Computed values

Formula & Symmetry & Case & experimental value & Functional & Remark & Result \\
\hline
hydroxylated α-cristobalite SiO$_2$(101) (4.9 OH/nm², single silanols) & - & etch step (*O)3Si(OCH3) + HF(g) + H2O(g) → (*O)2SiF(OCH3) + *OH + H2O(g) (HF breaking the Si-O back bond, with H2O as the proton's relay), A$_{cell}$ = 1.63 nm² & - & r2SCAN+rVV10 & not checked against measurements & E$_{coads}$ (both molecules before reaction, negative when bound) -1.42 eV; E$_{rxn}$ (non-interacting products minus non-interacting reactants) 0.23 eV; overall reaction energy at the best site identified (reactants and products both separated) -0.51 eV \\
one Ru atom on free-standing monolayer h-BN with a 21.8° tilt boundary of pentagons and heptagons, with B-B bonds & - & where it lands from below & - & r2SCAN+rVV10 & - & Bader partial charge of ruthenium 0.36 e; Ru magnetic moment (Hirshfeld) 1.91 μB; net magnetic moment (spin) 2 μB; distance of closest approach between Ru and B atoms 2.33 Å; distance of closest approach between Ru and N atoms 2.38 Å \\
a-InGaZnO$_4$ (cooling rate 3 K/ps) & - & O atom (bonded to 1 In and 2 Ga; 3.11 Å from the defect) at an O vacancy holding one H (charge +1; as H on metal; the missing O was bonded to 3 In; nearest metals In at 1.9 Å, In at 2.2 Å, In at 2.3 Å, Ga at 2.9 Å and Ga at 3.5 Å) & - & DFT (r2SCAN) & not checked against measurements; a learned potential made the glass; without the cell's charged background, about 0.2 eV higher per unit of positive charge; with the core hole its sign may differ & O 1s XPS binding energy shift (initial-state approximation) referenced to the mean of all O sites in the defect-free film 0.06 eV; ΔE$_B$(O 1s, initial state) with respect to the same site in the defect-free cell 0.27 eV \\
amorphous TiO$_2$ surface with an OH density of 4.1 nm⁻² & - & H2 adsorbed on a full inhibitor layer of (dimethylamino)trimethylsilane (bound by SiMe3(NMe2) + H* → SiC3H9* + C2H7N; 3.4 per nm²), in-plane cell area 1.46 nm² & - & HSE06-D3(BJ)//r2SCAN+rVV10 & r2SCAN+rVV10 missed its lab check on layers' densities and losses; one patch of a glass that a learned potential made & adsorption energy for molecular (undissociated) adsorption, negative if favourable -0.11 eV \\
F adatom on the Al-terminated (110) surface of Al$_3$Ta & - & - & - & rev-vdW-DF2 & - & change in zero-point energy upon adsorption 0.04 eV; net adsorbate charge (Bader partitioning of the electron density) -0.98 e; adsorption-induced work function shift Δφ for a surface area of 1.4 nm² per adsorbate 0.13 eV; maximum harmonic vibrational wavenumber of the adsorbate 358 cm^-1 \\
step Si$_2$H$_6$* + Br* → SiH$_3$SiH$_2$* + HBr* on Mo$_3$Si(110) with Si termination & - & - & - & RPBE//rev-vdW-DF2 & an adsorbate has partly split & reaction barrier referenced to the separately adsorbed reactants 0.93 eV \\
CHC on Ru(0001) & - & slab cell with a surface area of 1.02 nm² & - & rev-vdW-DF2 & - & integral formation energy per adsorbate at 7.9 nm⁻², CH$_4$(g)/H$_2$(g) references 2.61 eV \\
F_O in amorphous In-Ga-Zn-O (In:Ga:Zn = 1:1:2) & - & fluorine incorporated as fluoride, bridging two gallium atoms at 1.90 and 1.93 Å, defect charge +1 & - & DFT (r2SCAN) & a learned potential made the glass & wavenumber of the highest harmonic normal mode of the defect in a frozen host 464 cm^-1; Bader charge on that F atom -0.77 e \\
ISF in ZnSe$_{0.5}$Te$_{0.5}$ (zinc blende, random alloy, (111) fault plane) & - & no solute redistribution & - & HSE06 on r2SCAN geometries & the same calculation in r2SCAN missed its lab check & stacking fault energy 15.0 mJ/m² \\
Al$_2$O$_3$ (amorphous, bare surface) & - & Hf atom (bonded to 4 Cl, and to 2 O of the surface) of intact adsorbed HfCl4, surface coverage 0.90 nm⁻² & - & HSE06 ΔSCF on r2SCAN+rVV10 geometries & its lab check passed, but had no case like this; one small patch, and a learned potential made the glass; its calibration, in a metal, may not carry over; at best metastable, as a reacted form is lower; less sure for a transition metal in a compound & E$_B$(Hf 4f7/2) (adsorbate-free surface E$_{vac}$ = 0, calibrated to one experimental line) 23.27 eV \\
adsorbate-free β-Si$_3$N$_4$(0001) & - & N atom (bonded to 2 C, and to Si of the surface) of intact adsorbed pyridine, surface coverage 0.67 nm⁻² & - & HSE06 ΔSCF on r2SCAN+rVV10 geometries & its lab check passed, but had no case like this; the surface is metastable, as it has a lower form & E$_B$(N 1s) (adsorbate-free surface E$_{vac}$ = 0, calibrated to one experimental line) 403.70 eV; N 1s chemical shift referenced to the substrate's own N 1s line 1.04 eV \\
gaseous Ti(O)H2 & - & name: dihydridooxotitanium & - & PBE0-D3(BJ)//ωB97X-D3(BJ) & not checked against measurements & vertical ionization energy 10.50 eV; IE_ad (rearranged cation structure) 7.05 eV; electron affinity at the fixed neutral geometry 1.37 eV; AEA 1.74 eV; vertical detachment energy of the anion 2.07 eV \\
gaseous HfCpBr2 & - & name: dibromo(cyclopentadienyl)hafnium & - & binary-encounter-Bethe (BEB) theory on Hartree-Fock orbitals with an ωB97M-V threshold & not checked against measurements; Hartree-Fock's electronic state may differ from DFT's & maximum total ionisation cross section by electron impact 22.4 Å²; electron energy at which the ionization cross section peaks 67 eV \\
bare ($\bar{1}$11) surface of monoclinic HfO$_2$ & - & B atom (in B2H6; bonded to 3 H, and to O of the surface) of reacted B2H6 (rearranged), surface coverage 0.76 nm⁻² & - & HSE06 ΔSCF on r2SCAN+rVV10 geometries & its lab check passed, but had no case like this; other products may be lower & E$_B$(B 1s) (adsorbate-free surface E$_{vac}$ = 0, calibrated to one experimental line) 195.64 eV \\
freestanding Hf$_{0.5}$Zr$_{0.5}$O$_2$ membrane with (011) faces and 8 cation layers, derived from the polar oIII polymorph (Pca2_1) & - & polar axis along c, alternating Hf and Zr planes, 4 H$_2$O adsorbed per 37 Å² surface cell on each side & - & r2SCAN+rVV10 & not checked against measurements; some molecules are loosely bound and turn easily; sensitive to the arrangement of H; the k-mesh can miss a band edge & ionization potential (IP) on the positive-polarization side 4.13 eV; E$_{vac}$ − E$_{VBM}$ at the negative polar surface 6.01 eV; electron affinity (positive polarization face) 0.95 eV; depth of the conduction band minimum below the vacuum level of the negative polar face 2.84 eV; calculated energy band gap (counting any surface states) 3.2 eV \\
the reaction C2H2* → 2 CH* on Ni-terminated δ-Ni2Si(100) (axes b < a < c) & - & - & - & optB88-vdW//rev-vdW-DF2 & not checked against measurements & ΔE$_{rxn}$ (species adsorbed separately) 0.66 eV \\
hexagonal VSi$_2$ (vanadium disilicide) & P6$_2$22, hexagonal & (11$\bar{2}$1) face, outer planes as cut: VSi2/VSi2/VSi/Si at depths of 0.0/0.4/0.7/0.8 Å & VSi2 (P6222): work function 3.2 eV (298 K) & optB88-vdW//rev-vdW-DF2 & not checked against measurements & WF 4.6 eV \\
corundum-type gallia & - & point defect Sn$_{\mathrm{Ga}}$, charge +1, defect conc. 1E20 cm-3, w/o free-carrier scattering & - & HSE06 (partly with r2SCAN force constants) + T-matrix and Boltzmann transport & the same calculation in r2SCAN missed its lab check on dopants that give free carriers; the defect's scattering is probably a little low & mean defect-induced phonon scattering rate at 1.5 THz 0.28 ns⁻¹; mean defect-induced phonon scattering rate at 2 THz 1.0 ns⁻¹; mean defect-induced phonon scattering rate at 3 THz 8.8 ns⁻¹; mean defect-induced phonon scattering rate at 4 THz 35 ns⁻¹; mean defect-induced phonon scattering rate at 6 THz 24 ns⁻¹; mean defect-induced phonon scattering rate at 8 THz 59 ns⁻¹ \\
LaPdSn & Pnma & r2SCAN structure, axes b < a < c & - & r2SCAN + SOC + Boltzmann transport with a constant relaxation time & the same calculation in r2SCAN missed its lab check on Hall coefficients for a constant mean free path & ordinary Hall coefficient for B ∥ a and ω$_{cτ}$ ≪ 1 at 295 K (R$_H$ < 0 for electrons) 4.65 ×10⁻¹⁰ m³/C; weak-field ordinary Hall coefficient at 295 K with the magnetic field along the b axis -0.630 ×10⁻¹⁰ m³/C; weak-field ordinary Hall constant at 295 K for a c-axis field (positive if hole-like) 6.80 ×10⁻¹⁰ m³/C; 295 K ordinary Hall coeff. (low field, avg. over directions, − for electrons, + for holes) 3.60 ×10⁻¹⁰ m³/C \\
bare Cu(111) & - & O atom (bonded to S, and to 2 Cu of the surface) of intact adsorbed SO2, coverage 1.14 per nm² & - & r2SCAN on r2SCAN+rVV10 geometries & - & ground-state Bader charge of O -1.20 e; Bader charge on core-ionised O, counting the hole's positive charge -0.78 e; screening electrons gained by the adsorbate with the core hole (Bader count, which overstates charge transfer) 0.74 \\
the aqueous cleavage of the Ge-Si bond of Ge(OSiH3)2(SiH3)-SiH3 (a cluster model of SiGe under its native oxide) by HF & - & 3 further explicit waters, etchant at 1 mol/L, associative path & - & ωB97M-V/SMD//B3LYP-D4 & this method missed its lab check; ωB97M-V's barriers for Ge and SiGe are far above those from measured etch rates & ΔG‡ at 25 °C (maximum rise in G from the reactants or any prior minimum) 155.5 kJ mol⁻¹; log10(k$_{Eyring}$/s⁻¹) per bond at 25 °C with 1 mol/L etchant -14.5; decimal logarithm of the second-order Eyring rate coefficient per bond in dm³ mol⁻¹ s⁻¹ at 25 °C and infinite dilution -14.5 \\
zinc-blende carborundum & - & point defect Fe$_{\mathrm{Si}}$, charge state -1, 5 unpaired electrons & - & DFT (r2SCAN) & - & Fe displacement from the ideal lattice site 0.00 Å \\
rutile TiO2 with 1 Sn for Ti in 8 formula units & - & (110) film clamped to the lattice of IrO2, space group P1, the ideal rutile cell's axes a ≤ b, single domain at 0 K and fixed strain & - & r2SCAN+rVV10 with PBEsol's Born charges and ε∞ & this method missed its lab check; the cell is polar, so this may be a frozen ferroelectric's response; undoped rutile TiO2 comes out much too soft & mean static dielectric constant ε$_0$ 362; out-of-plane static dielectric constant 117; static κ along the a axis 459; b-axis static k value 473; c-axis static dielectric constant 153 \\
gas-phase dissociative electron attachment e⁻ + dmae → (CH3)2NCH2CHO + H⁻ & - & parent molecule: 2-dimethylaminoethoxyl radical & - & PBE0-D3(BJ)//ωB97X-D3(BJ) & not checked against measurements & E$_{th}$ (thermochemical, 0 K) 0.36 eV \\
Si(100)-(2×1), with one H on each dimer atom & - & etch step H(g) → H (on its neighbour Si), with the surface's Si-Si parted (the first reaction of H• near the Si-Si dimer bond of (*O)(*Si)(*SiH)SiH; O inserted in one of its back bonds), 1.18 nm² cell & - & r2SCAN+rVV10 & - & ZPVE correction to ΔE$_{rxn}$ (product relative to separated reactants) 0.18 eV \\
aqueous conversion of [ReOF5(H2O)] (pentagonal bipyramidal, singlet) to [ReOF5] (octahedral, singlet) & - & reaction balanced with liquid water & - & PBE0-D3(BJ)/SMD//B3LYP-D4 with no outer waters & not checked against measurements & standard Gibbs free energy change at 25 °C -10.1 kJ mol⁻¹ \\
a-GaZnO (Ga:Zn = 5:1) & - & O atom (bonded to 3 Ga; 3.67 Å from the defect) at interstitial H (charge +1; as a hydroxyl; nearest metals Ga at 2.4 Å, Ga at 2.6 Å, Ga at 2.6 Å, Ga at 2.8 Å and Ga at 3.4 Å) & - & HSE06 on r2SCAN geometries & such values missed their lab check; a learned potential made the glass; includes a lasting rearrangement of the glass & ¹⁷O C_Q 5.86 MHz \\
N substituting for O near the a-Al$_2$O$_3$/a-InGaZn$_4$O$_7$ interface & - & at a depth of 6.4 Å in amorphous InGaZn$_4$O$_7$ from interface 1 & - & hybrid DFT (HSE06) & one site in one model; the glass itself may hold the carrier; includes a wider rearrangement of the stack; this method missed its lab check & +2/+1 trap level above the valence band edge of amorphous InGaZn$_4$O$_7$ 1.48 eV; +2/-1 trap level above the valence band edge of amorphous InGaZn$_4$O$_7$ 1.48 eV; +1/-1 trap level above the valence band edge of amorphous InGaZn$_4$O$_7$ 1.49 eV \\
Si at the Σ5 (001) twist grain boundary in fcc Ir & - & 1 solute atom per 0.74 nm² & - & DFT (r2SCAN) & not checked against measurements & E$_{seg}$^FS (substitutional site in bulk Ir → most stable site on either fracture surface, negative = bound) -2.02 eV \\
hydroxylated h-La$_2$O$_3$(0001) with 10.0 OH/nm² & - & reaction O-H* + O-Hf(C5H5)(NMe2)2* → (O)2Hf(C5H5)(NMe2)* + HNMe2 (later ligand exchange; following O-H* + HfCp(NMe2)3 → O-Hf(C5H5)(NMe2)2* + HNMe2; the grafted Hf is bonded to one O and one OH of the surface), in-plane supercell area 1.20 nm² & - & transition-state theory on HSE06-D3(BJ)//r2SCAN+rVV10 & r2SCAN+rVV10 missed its lab check on barriers; the products lie above the transition state & log10 of k in 1/s for the activated step at a temperature of 100 °C 9.6; log10 of k in 1/s for the activated step at a temperature of 200 °C 10.3; log10 of k in 1/s for the activated step at a temperature of 300 °C 10.7; log10 of k in 1/s for the activated step at a temperature of 400 °C 11.0 \\
Mo (molybdenum) & - & diffusion of the Si$_{\mathrm{Mo}}$-V$_{\mathrm{Mo}}$ complex, path: the lowest for long-range travel & - & DFT (PBEsol) & a rival form or path lies close; this method missed its lab check & activation energy for migration under hydrostatic strain, volume change -1.5% 1.290 eV; activation energy for migration under hydrostatic strain, volume change +1.5% 1.309 eV; E$_m$ at -2% biaxial (110) in-plane strain, most favourable orientation 1.151 eV; E$_m$ at +2% biaxial (110) in-plane strain, most favourable orientation 1.186 eV; migration energy at -1% strain under uniaxial stress along [100], most favorable orientation 1.279 eV; migration energy at +1% strain under uniaxial stress along [100], most favorable orientation 1.280 eV \\
amorphous In-Ga-Zn oxide (In:Ga:Zn = 1:3:6) & - & O atom (bonded to 2 Ga and 1 Zn; 3.77 Å from the defect) at interstitial H (charge -1; as a hydroxyl; nearest metals Zn at 2.4 Å, Zn at 2.4 Å, Zn at 2.6 Å, Ga at 2.7 Å and Ga at 2.8 Å) & - & DFT (r2SCAN) & not checked against measurements; a learned potential made the glass; metals trap two of the electrons, and in HSE06 such forms are almost never as stable as charge +1; includes a lasting rearrangement of the glass; without the cell's charged background, about 0.2 eV higher per unit of positive charge; with the core hole its sign may differ & O 1s XPS binding energy shift (initial-state approximation) referenced to the mean of all O sites in the defect-free film 0.45 eV; ΔE$_B$(O 1s, initial state) with respect to the same site in the defect-free cell 0.08 eV \\